[r2SCAN] NbN (P-6m2), H migration by the interstitial mechanism, at the highest saddle for diffusion along [001], H next to 1 N (remark: rough, from a coarse k-mesh): trace of the relaxation volume tensor = 2.9 Å³
[DD-r²SCAN] 4H-carborundum (P6₃mc), ruthenium at the silicon position (Ru_{Si}), lowest formation energy configuration for each q (remark: not checked against measurements): relaxation volume of the defect with charge 0 = 5.2 Å³, slope of the defect formation energy versus biaxial strain in the (001) plane (tensile positive) for charge state 0 = -136 meV/%, ∂E_form/∂ε for [100] uniaxial loading with free lateral relaxation, tensile strain positive, charge 0 = -54 meV/%
[PBEsol] ordered Hf₀.₅Zr₀.₅O₂ (Pc), gold interstitial (Auᵢ), chemically ordered alloy, most stable configuration on the diffusion path (remark: depends on the cell's size; a rival form or path lies close; not checked against measurements): defect relaxation volume in charge state +3 at E_F = E_VBM = 22.1 Å³, Ω_rel for q = +3 with E_F at the conduction-band minimum = 28.8 Å³
[DD-r²SCAN] cubic yttrium(III) oxide, tin at the yttrium position (Sn_{Y}), lowest formation energy configuration for each q (remark: not checked against measurements): defect relaxation volume in charge state +1 at E_F = E_VBM = -8.8 Å³, Ω_rel for q = +1 with E_F at the conduction-band minimum = -4.1 Å³, change in formation energy per unit tensile biaxial strain in the (001) plane for charge state +1 with the Fermi level at the valence band maximum = 86 meV/%, strain derivative of the defect formation energy for uniaxial stress along [110] (tensile strain positive), charge state +1, E_F at the VBM, minimum over defect orientations = 25 meV/%, upper limit over orientations of the formation energy vs. tensile strain slope, uniaxial stress along [110], charge +1, Fermi energy at the valence band edge = 44 meV/%
[PBEsol] platinum, substitutional yttrium (Y_{Pt}) (remark: this method missed its lab check): trace of the relaxation volume tensor = 7.0 Å³, slope of the defect formation energy versus biaxial strain in the (111) plane (tensile positive) = -99 meV/%, dE_f/dε (uniaxial stress ∥ [100], tensile ε > 0) = -22 meV/%
[r2SCAN] tantalum disilicide (P6₂22), nickel at the tantalum position (Ni_{Ta}): defect relaxation volume (243-site supercell) = -3.9 Å³, distance from the point-defect atom to the closest silicon atom = 2.41 angstrom, displacement of the Ni defect atom from its site center = 0.45 angstrom, Bader charge on the Ni point-defect atom = -0.16 e
[HSE06] monoclinic hafnium dioxide (P2₁/c), magnesium at the hafnium position (Mg_{Hf}), lowest formation energy configuration for each q (remark: not checked against measurements): defect relaxation volume in charge state -2 at E_F = E_VBM = 1.6 Å³, Ω_rel for q = -2 with E_F at the conduction-band minimum = 1.4 Å³, change in formation energy per unit tensile biaxial strain in the (001) plane for charge state -2 with the Fermi level at the valence band maximum = -68 meV/%, linear coefficient of E_f(ε) for uniaxial stress in the [100] direction, ε > 0 in tension, charge state -2, ε_F at the VBM = -82 meV/%
[r2SCAN] copper (Fm-3m), oxygen interstitial (Oᵢ): defect relaxation volume (216-site supercell) = 11.9 Å³, distance from the point-defect atom to the closest copper atom = 1.96 angstrom, Bader charge on the O point-defect atom = -1.17 e
[DD-r²SCAN] diamond-cubic Ge (Fd-3m), B on Ge's site next to P on Ge's site, in its lowest form at each charge: relaxation volume of the defect with charge 0 = -27.2 Å³, slope of the defect formation energy versus biaxial strain in the (001) plane (tensile positive) for charge state 0 = 163 meV/%, strain derivative of the defect formation energy for uniaxial stress along [110] (tensile strain positive), charge state 0, minimum over defect orientations = 78 meV/%, strain sensitivity of the defect formation energy under [110] uniaxial tensile stress, signed maximum over orientations (q = 0) = 82 meV/%
[r2SCAN] α-quartz SiO2 (P3221), C on Si's site, in its lowest form at each charge (remark: not checked against measurements): defect relaxation volume in charge state +1 at E_F = E_VBM = -13.3 Å³, Ω_rel for q = +1 with E_F at the conduction-band minimum = 1.6 Å³
[HSE06] aluminium nitride, oxygen–vacancy complex (O_{N}–V_{N}), lowest formation energy configuration for each q (remark: the pair may not be bound; not checked against measurements): defect relaxation volume in charge state +2 at E_F = E_VBM = -0.7 Å³, Ω_rel for q = +2 with E_F at the conduction-band minimum = 13.3 Å³, change in formation energy per unit tensile biaxial strain in the (001) plane for charge state +2 with the Fermi level at the valence band maximum = 195 meV/%, strain derivative of the defect formation energy for uniaxial stress along [100] (tensile strain positive), charge state +2, E_F at the VBM, minimum over defect orientations = 63 meV/%, upper limit over orientations of the formation energy vs. tensile strain slope, uniaxial stress along [100], charge +2, Fermi energy at the valence band edge = 78 meV/%
[RPBE] B20 cobalt monosilicide (P2₁3), manganese at the cobalt position (Mn_{Co}) (remark: not checked against measurements): trace of the relaxation volume tensor = 2.0 Å³, m_loc (solute) = 0.6 μ_B, defect-induced change in total magnetic moment = 1.8 μ_B, slope of the defect formation energy versus biaxial strain in the (001) plane (tensile positive) = -31 meV/%, dE_f/dε (uniaxial stress ∥ [100], tensile ε > 0) = -11 meV/%
[r2SCAN] RuAl (Pm-3m), Al vacancy at the antiphase boundary on (112), with a shift of 1/2[11-1], after sliding sideways from the ideal structure (remark: this method probably overstates the magnetism): ΔV_rel at a site remote from the fault plane = -4.5 Å³
[r2SCAN] β-Si3N4 (P63/m), B on Si's site, in its lowest form at each charge (remark: not checked against measurements): defect relaxation volume in charge state -1 at E_F = E_VBM = -6.9 Å³, Ω_rel for q = -1 with E_F at the conduction-band minimum = -9.2 Å³, change in formation energy per unit tensile biaxial strain in the (001) plane for charge state -1 with the Fermi level at the valence band maximum = 179 meV/%, strain derivative of the defect formation energy for uniaxial stress along [100] (tensile strain positive), charge state -1, E_F at the VBM, minimum over defect orientations = 49 meV/%, upper limit over orientations of the formation energy vs. tensile strain slope, uniaxial stress along [100], charge -1, Fermi energy at the valence band edge = 58 meV/%
[PBEsol] iridium, cobalt–vacancy complex (Co_{Ir}–V_{Ir}), in the lowest-energy configuration along its migration path (remark: this method missed its lab check): trace of the relaxation volume tensor = -8.2 Å³
[HSE06] cubic indium sesquioxide, osmium at the indium position (Os_{In}), lowest formation energy configuration for each q (remark: an unsure charge correction; not checked against measurements): defect relaxation volume in charge state +3 at E_F = E_VBM = 0.6 Å³, Ω_rel for q = +3 with E_F at the conduction-band minimum = 18.4 Å³
[PBEsol] Mo (Im-3m), Mn on Mo's site next to a vacancy of Mo, in the lowest form on its migration path (remark: a rival form or path lies close; this method missed its lab check): trace of the relaxation volume tensor = -9.2 Å³
[DD-r²SCAN] hexagonal lanthanum(III) oxide (P-3m1), nickel at the lanthanum position (Ni_{La}), lowest formation energy configuration for each q (remark: not checked against measurements): relaxation volume of the defect with charge 0 = -3.9 Å³
[r2SCAN] elemental silicon, nitrogen–nickel complex (N_{Si}–Niᵢ), lowest formation energy configuration for each q: defect relaxation volume in charge state +1 at E_F = E_VBM = -12.5 Å³, Ω_rel for q = +1 with E_F at the conduction-band minimum = -15.3 Å³, minimum dE_f/dε over defect orientations for biaxial tensile strain in the (001) plane, q = +1, E_F at the VBM = 85 meV/%, upper bound over defect orientations of the formation energy change per unit tensile biaxial strain in the (001) plane, charge +1, Fermi level at VBM = 113 meV/%, strain derivative of the defect formation energy for uniaxial stress along [110] (tensile strain positive), charge state +1, E_F at the VBM, minimum over defect orientations = -6 meV/%, upper limit over orientations of the formation energy vs. tensile strain slope, uniaxial stress along [110], charge +1, Fermi energy at the valence band edge = 89 meV/%
[PBEsol] MnP-type nickel monosilicide (Pnma), sulfur at the silicon position (S_{Si}) (remark: not checked against measurements): trace of the relaxation volume tensor = 1.2 Å³, slope of the defect formation energy versus biaxial strain in the (001) plane (tensile positive) = -29 meV/%, dE_f/dε (uniaxial stress ∥ [100], tensile ε > 0) = -1 meV/%
[r2SCAN] InGaZnO4 (P2/m), W on Ga's site, with its cations ordered, in its lowest form at each charge (remark: not checked against measurements): defect relaxation volume in charge state +3 at E_F = E_VBM = 17.0 Å³, Ω_rel for q = +3 with E_F at the conduction-band minimum = 26.5 Å³, change in formation energy per unit tensile biaxial strain in the (001) plane for charge state +3 with the Fermi level at the valence band maximum = 95 meV/%, linear coefficient of E_f(ε) for uniaxial stress in the [100] direction, ε > 0 in tension, charge state +3, ε_F at the VBM = 0 meV/%
[DD-r²SCAN] fluorite calcium difluoride, calcium vacancy (V_{Ca}), lowest formation energy configuration for each q (remark: not checked against measurements): defect relaxation volume in charge state -2 at E_F = E_VBM = 17.4 Å³, Ω_rel for q = -2 with E_F at the conduction-band minimum = -5.3 Å³, change in formation energy per unit tensile biaxial strain in the (001) plane for charge state -2 with the Fermi level at the valence band maximum = -147 meV/%, linear coefficient of E_f(ε) for uniaxial stress in the [110] direction, ε > 0 in tension, charge state -2, ε_F at the VBM = -41 meV/%
[DD-r²SCAN] MgO (Fm-3m), Tc on Mg's site, in its lowest form at each charge (remark: not checked against measurements): defect relaxation volume in charge state +2 at E_F = E_VBM = 5.2 Å³, Ω_rel for q = +2 with E_F at the conduction-band minimum = 25.9 Å³
[PBEsol] zinc monoxide, nickel–vacancy complex (Ni_{Zn}–V_{Zn}), in the lowest-energy configuration along its migration path (remark: a rival form or path lies close; not checked against measurements): defect relaxation volume in charge state -2 at E_F = E_VBM = -0.7 Å³, Ω_rel for q = -2 with E_F at the conduction-band minimum = -3.9 Å³
[DD-r²SCAN] wurtzite GaN (P63mc), F on N's site next to interstitial H, in its lowest form at each charge (remark: the pair may not be bound; not checked against measurements): defect relaxation volume in charge state +3 at E_F = E_VBM = 12.3 Å³, Ω_rel for q = +3 with E_F at the conduction-band minimum = 30.4 Å³, change in formation energy per unit tensile biaxial strain in the (001) plane for charge state +3 with the Fermi level at the valence band maximum = -322 meV/%, strain derivative of the defect formation energy for uniaxial stress along [100] (tensile strain positive), charge state +3, E_F at the VBM, minimum over defect orientations = -129 meV/%, upper limit over orientations of the formation energy vs. tensile strain slope, uniaxial stress along [100], charge +3, Fermi energy at the valence band edge = -93 meV/%
[PBEsol] alpha-aluminium oxide (R-3c), bromine interstitial (Brᵢ), in the lowest-energy configuration along its migration path (remark: a rival form or path lies close; not checked against measurements): defect relaxation volume in charge state +1 at E_F = E_VBM = 25.7 Å³, Ω_rel for q = +1 with E_F at the conduction-band minimum = 33.9 Å³
[r2SCAN] monoclinic zirconium oxide (P2₁/c), aluminum interstitial (Alᵢ), in the lowest-energy configuration along its migration path (remark: not checked against measurements): defect relaxation volume in charge state +3 at E_F = E_VBM = 6.7 Å³, Ω_rel for q = +3 with E_F at the conduction-band minimum = 7.0 Å³
[PBEsol] wolfram, substitutional aluminum (Al_{W}) (remark: this method missed its lab check): trace of the relaxation volume tensor = -1.4 Å³, slope of the defect formation energy versus biaxial strain in the (110) plane (tensile positive) = 32 meV/%, dE_f/dε (uniaxial stress ∥ [100], tensile ε > 0) = 12 meV/%
[r2SCAN] zinc-blende InP (F-43m), B on In's site, in its lowest form at each charge: relaxation volume of the defect with charge 0 = -37.3 Å³, slope of the defect formation energy versus biaxial strain in the (001) plane (tensile positive) for charge state 0 = 144 meV/%, ∂E_form/∂ε for [110] uniaxial loading with free lateral relaxation, tensile strain positive, charge 0 = 72 meV/%
[DD-r²SCAN] hafnium(IV) silicate (I4₁/amd), fluorine–hydrogen complex (F_{O}–Hᵢ), lowest formation energy configuration for each q (remark: not checked against measurements): relaxation volume of the defect with charge 0 = 2.2 Å³, slope of the defect formation energy versus biaxial strain in the (001) plane (tensile positive) for charge state 0 = 0 meV/%, strain derivative of the defect formation energy for uniaxial stress along [100] (tensile strain positive), charge state 0, minimum over defect orientations = -7 meV/%, strain sensitivity of the defect formation energy under [100] uniaxial tensile stress, signed maximum over orientations (q = 0) = 7 meV/%
[r2SCAN] moly disilicide (I4/mmm), boron interstitial (Bᵢ): defect relaxation volume (225-site supercell) = 6.7 Å³, distance from the point-defect atom to the closest silicon atom = 1.99 angstrom, Bader charge on the B point-defect atom = -2.33 e
[DD-r²SCAN] sinoite (disilicon dinitride oxide), fluorine at the oxygen position (F_{O}), lowest formation energy configuration for each q (remark: not checked against measurements): defect relaxation volume in charge state -1 at E_F = E_VBM = -3.5 Å³, Ω_rel for q = -1 with E_F at the conduction-band minimum = -13.6 Å³, change in formation energy per unit tensile biaxial strain in the (001) plane for charge state -1 with the Fermi level at the valence band maximum = 125 meV/%, linear coefficient of E_f(ε) for uniaxial stress in the [100] direction, ε > 0 in tension, charge state -1, ε_F at the VBM = 85 meV/%